Calculated properties

Within detailed balance with unit sticking on r²SCAN+rVV10//rev-vdW-DF2, AlHI2 adsorbed on Al-terminated D023-ZrAl3(110) (remark: the same calculation in rev-vdW-DF2 missed its lab check on binding energies) is found to have a log10 of the thermal desorption rate constant k_des in s⁻¹ at 200 °C of -11.0, a log10 of the thermal desorption rate constant k_des in s⁻¹ at 300 °C of -6.1 and a log10 of the thermal desorption rate constant k_des in s⁻¹ at 400 °C of -2.7.

An O atom (bonded to 4 Zn; 3.81 Å from the defect) at interstitial H (charge -1; as a hydroxyl; nearest metals In at 2.4 Å, Zn at 2.5 Å, Zn at 2.5 Å, In at 2.6 Å and Zn at 3.4 Å) in a-InZnO (In:Zn = 1:2) was studied in HSE06 on r²SCAN geometries (remark: such values missed their lab check; a learned potential made the glass; it may ionize in a larger cell; metals trap two of the electrons, and in HSE06 such forms are almost never as stable as charge +1), where its ¹⁷O quadrupole coupling C_Q (eQV_zz/h) equals -2.62 MHz.

substitutional Ta on the Si site 0.5 Å below the Si/Ti-terminated C54-TiSi2(131) surface (lattice constants ordered a < b < c) was studied in r²SCAN+rVV10 on rescaled rev-vdW-DF2 geometries (remark: the same calculation in rev-vdW-DF2 missed its lab check on pure metals), where its ΔE_sub (Ta from Ta(s), Si to Si(s)) equals 0.50 eV and its E_seg (vs. equivalent site 4.6 Å deep, negative when this site is preferred) equals -1.08 eV.

a Si dangling bond back-bonded to three N atoms near the interface of Si3N4 on the polar faces of Al0.25Ga0.75N (1.0 Å into the amorphous Si3N4 from interface 2, the N face, (000-1), of Al0.25Ga0.75N against Si3N4, total charge 0, reaction: Si-H + H2O → Si-OH + H2) was studied in r²SCAN+rVV10 (remark: one path at one site in one model; not checked against measurements), where its forward reaction barrier equals 1.72 eV, its activation energy of the reverse reaction equals 1.44 eV and its energy of reaction (final minus initial state) equals 0.28 eV.

Within DD-PBE0 on HSE06 geometries, the N_C–Si_C pair in C (carbon) in #227 (charge 0, spin 1/2, about Cs symmetry, nucleus: N with 2 C at 1.44 Å and 1 Si at 1.65 Å, part of the defect, 2.04 Å from the atom with the most spin) is found to have an isotropic hyperfine parameter A_iso of ¹⁴N of 89.9 MHz, an axial part b of the ¹⁴N hyperfine interaction (A∥ = a_iso + 2b) of 10.2 MHz and a spin density integrated over the atom's Voronoi cell of 0.181 electrons.

Se-doped 3C-SiC (F-43m, 7.6×10²⁰ cm⁻³, 1.56% of C sites substituted) (neutral dopants in a periodic supercell, undoped r2SCAN lattice parameters, without SOC) was studied in DFT-r2SCAN (remark: the same calculation in HSE06 missed its lab check), where its calculated Δ(E_C − E_V) on doping for the host-like band edges equals -0.080 eV.

the aqueous cleavage of the Ge-Ge bond of Ge(OGeH3)3-GeH3 (a cluster model of germanium under its native oxide) by HF (1 M etchant, 3 more waters treated explicitly, associative channel) was studied in ωB97M-V/C-PCM//B3LYP-D4 (remark: this method missed its lab check), where its free energy of the pre-reaction complex with respect to the isolated reactants at 25 °C equals 30.4 kJ/mol, its free energy of TS1 with respect to the isolated reactants at 25 °C (Ge–F formation with 2 H transfers) equals 61.3 kJ/mol, its ΔG of the first intermediate (adduct) vs. separated reactants at 25 °C equals 50.6 kJ/mol, its Gibbs energy change from the separated reactants to transition state 2 (Ge–Ge bond scission) at 25 °C equals 170.5 kJ/mol, its free energy of intermediate 2, with the bond cleaved and a new group on the centre, relative to the isolated reactants at 25 °C equals 163.8 kJ/mol and its ΔG‡ of TS3 (step with 2 H transfers) with respect to the separated reactants at 25 °C equals 153.2 kJ/mol.

Diffusion of interstitial Ga in c-boron nitride (path: the lowest for long-range travel, charge +1) was studied in DFT-r2SCAN (remark: a rival form or path lies close; not checked against measurements), where its migration barrier at a hydrostatic volumetric strain of -1.5% equals 5.425 eV, its migration barrier at a hydrostatic volumetric strain of +1.5% equals 5.410 eV, its lowest migration barrier over all orientations under -2% biaxial strain in the (001) plane equals 5.731 eV, its lowest migration barrier over all orientations under +2% biaxial strain in the (001) plane equals 5.563 eV, its E_m under [110] uniaxial stress at -1% strain (most favourable orientation) equals 5.310 eV and its E_m under [110] uniaxial stress at +1% strain (most favourable orientation) equals 5.241 eV.

SiH3CH3* dissociation into SiH2CH3* and H* on the Si-terminated (112) surface of tetragonal WSi2 with 16.9 preadsorbed F atoms per nm² (simulation cell of 1.24 nm² in the surface plane) was studied in r²SCAN+rVV10//rev-vdW-DF2 (remark: the same calculation in rev-vdW-DF2 missed its lab check on clean surfaces' barriers; the surface itself rearranges; the layer rearranges into a lower form than its reference; the layer has a lower arrangement that the search missed; counts from the reactant's rearranged layer; the top may be too high, as its layer is in a higher form than the reactant's; may include a further rebuilding of the surface), where its forward activation barrier from the adsorbed reactant equals 1.72 eV.

a V_O–H complex near the Al2O3/cation-terminated In0.5Ga0.5As(001) interface (0.1 Å deep in In0.5Ga0.5As, from interface 1 at its cation-terminated top (001) face bordering Al2O3) was studied in TASK (remark: one site in one model; one charge is only metastable; the passivant doesn't stay bonded at the defect; includes a wider rearrangement of the stack; the same calculation in HSE06 missed its lab check), where its Fermi level position above the In0.5Ga0.5As VBM where the stable charge state changes between +3 and +1 equals -0.83 eV.

The band of the Al-N stretch of NH2 bonded to Al (2 modes per cell) at the reacting site after the step N-H* + Hf(NMe2)4 → N-Hf(NMe2)3* + HNMe2 on AlN(10-10), with one NH2 on each top Al and one H on each top N (0.9 nm² cell) was studied in DFT-PBEsol (remark: not checked against measurements; the product may have lower forms), where its surface-normal component of the infrared intensity per cell equals 21 km/mol.

Within LAK on r²SCAN geometries, a Zn atom (bonded to 5 O; to 4 O without the defect; 2.42 Å from the defect) at interstitial H (charge -1; as a hydroxyl; nearest metals Zn at 2.3 Å, Zn at 2.4 Å, Ga at 2.5 Å, Ga at 2.6 Å and Zn at 2.7 Å) in amorphous mixed oxide of indium, gallium and zinc in the atomic proportions 2:3:1 (remark: such values missed their lab check; a learned potential made the glass; metals trap two of the electrons, and in HSE06 such forms are almost never as stable as charge +1) is found to have a C_Q(⁶⁷Zn) of -11.7 MHz.

the transition state of the gas-phase ligand exchange Al(CH3CH(CH3)O)(CH3)2 + SiCl(CH3)3 → Al(CH3)2Cl + Si(CH3)3(OCH(CH3)2) (singlet-state reaction) was studied in ωB97X-D3(BJ), where its r(Si–O) for the bond being formed equals 2.12 Å and its Mayer bond order of the developing silicon–oxygen bond equals 0.39.

A C atom (in C12H9Co2O6; bonded to 4 C) of reacted dicobalt hexacarbonyl tert-butylacetylene (split into C12H9Co2O6 (on Pt) and H (on Pt)) on clean (111) surface of platinum (adsorption density 0.94 nm⁻²) was studied in RPBE ΔSCF on r²SCAN+rVV10 geometries (remark: not checked against measurements; other products may be lower), where its core-level C 1s binding-energy shift (relative to C bonded to 4 C in gaseous CCTBA, after adding the adsorbate-free surface's work function) equals -1.20 eV.

Within DFT-r2SCAN, InAlP2 (P-4m2) with Cd on 12.5% of the Al sites (1.4×10²¹ cm⁻³) (ordered alloy, periodic array of neutral dopants, at the undoped r2SCAN lattice, no spin-orbit coupling) (remark: not checked against measurements) is found to have an E_VBM − E_F of the pure host at equal hole concentration with a homogeneous compensating background charge of 0.294 eV.

Ir(hfac)(CO)2 adsorbed on Ir(211) precovered with 7.7 CO per nm² (1.82 nm² cell, hfac: hexafluoroacetylacetonate) was studied in rev-vdW-DF2 (remark: this method missed its lab check on clean surfaces; it may split as it lands; an adsorbed state may be short-lived), where its E_ads − E_ads(clean surface), positive if weaker equals 2.81 eV.

the F-decorated V_O near the interface of SiO2 on the polar faces of 4H-polytype SiC (0.7 Å into the amorphous SiO2 from interface 2, the C face (000-1) of 4H-SiC against SiO2) was studied in DFT-r2SCAN (remark: one site in one model; one charge is only metastable; its depth differs with its charge; the same calculation in HSE06 missed its lab check), where its trap energy E_T − E_V for the +1/0 transition, with E_V of 4H-SiC equals -0.48 eV.

Within BEEF-vdW on rev-vdW-DF2 geometries, an ordered monolayer of the carboxylic acid C11H5F17O2 (R-COOH → RCOO* + ½ H2, R = 1H,1H,2H,2H-perfluorodecyl) on (111) face of bare silver (remark: this kind of calculation missed its lab check) is found to have an optimal packing density among 2.32, 2.78 and 3.47 (lowest energy per molecule) of 3.47 molecules/nm².

The band of the Si-H stretch of SiH bonded to three Ge (one mode per cell) at the reacting site before the step Si-H* + Hf(NEtMe)4 → Si-Hf(NEtMe)3* + HNEtMe on Si0.5Ge0.5(100)-(2×1):H (one H bonded to each dimer atom) (lateral cell size 1.2 nm²) was studied in r²SCAN+rVV10 (remark: one random arrangement of the alloy), where its avg. bond length (stretching bonds) equals 1.492 Å and its axial component of the bond's Cartesian interatomic force constant equals 16.3 eV/Å².

Within RPBE on rescaled r²SCAN geometries, B bound to the Ti vacancy in Ti2CN in #141 (remark: not checked against measurements) is found to have a log10 of the vacancy concentration per host atom required to trap 50% of the B at 100 °C of -53.3, a log10 of the vacancy concentration per host atom required to trap 50% of the B at 400 °C of -29.8 and a log10 of the vacancy concentration per host atom required to trap 50% of the B at 800 °C of -18.8.

The recoil ejection of CuCl from the surface of Cu(100), with half a layer of Cl in fourfold hollows (c(2×2)) (outward-normal kick to the whole CuCl group incl. shared ligands, 8 Cu-Cu, 1 Cu-Cl and 3 Cl-Cu bonds to the surface, Cu 1.66 Å below the highest atom, 1.01 nm² cell, 0 K, single trajectory at 6.222 eV recoil) was studied in r²SCAN molecular dynamics, where its CuCl kinetic energy perpendicular to the surface at 134.57 fs equals 2.01 eV, its CuCl kinetic energy perpendicular to the surface at 162.53 fs equals 1.53 eV, its CuCl kinetic energy perpendicular to the surface at 194.78 fs equals 1.00 eV, its CuCl kinetic energy perpendicular to the surface at 236.71 fs equals 0.51 eV and its CuCl kinetic energy perpendicular to the surface at 294.49 fs equals 0.28 eV.

Within DFT-r2SCAN, Mo substituting for Al at the RuAl(110)/Ta-terminated WC-type TaN(0001) coincidence interface (1 solute per 1.51 nm², 6:10 surface unit cell match, twist angle 24.7°, TaN strain 1.6% and -0.5%) (remark: this method missed its lab check; an idealized interface, with no sites tried inside the TaN; its electronic state is unsure; the host has moments that may be an artifact; the conductor would break within itself first) is found to have a Δ(2γ_int) per solute atom in the Rice-Wang model, solute on the RuAl fracture surface (negative = embrittling) of -0.22 eV and a W_sep(segregated) − W_sep(clean) per unit area, solute on the RuAl fracture surface of -0.02 J/m2.

Within DFT-r2SCAN, a freestanding 1.68-nm-thick (100)-oriented thin film of PtSi (platinum silicide) in #62 (atomic layers: 24, termination: Si on Pt (both faces), unrelaxed first interlayer spacing: 0.96 Å, temperature: 300 K, current direction: [010]) (remark: not checked against measurements) is found to have a G_ball/W of 7.51 G₀/nm, a specific ballistic conductance G_b/A of 0.345 ×10¹⁵ S/m², a ballistic conductance per unit area normalised by its bulk value of 0.805 and a bulk-normalized conductivity (CRTA, same τ as bulk) of 0.682.

Within HSE06 on r²SCAN geometries, an O atom (bonded to 2 Ga and 2 Zn at 1.83 to 2.14 Å) in amorphous mixed oxide of indium, gallium and zinc in the atomic proportions 1:4:1 (sample 5, generated by quenching, no defect introduced) (remark: such values missed their lab check; a learned potential made the glass) is found to have a ¹⁷O quadrupole coupling C_Q (eQV_zz/h) of -2.86 MHz.